surface reaction Al(CH₃)₃I_ads → Al(CH₃)₃_ads + I_ads on Al₃Sc(111), Al/Sc termination | harmonic transition-state theory on RPBE//rev-vdW-DF2 (remark: an adsorbate has partly split) | log10(k_f/s⁻¹) at 200 °C 10.1 | log10(k_f/s⁻¹) at 300 °C 10.4 | log10(k_f/s⁻¹) at 400 °C 10.7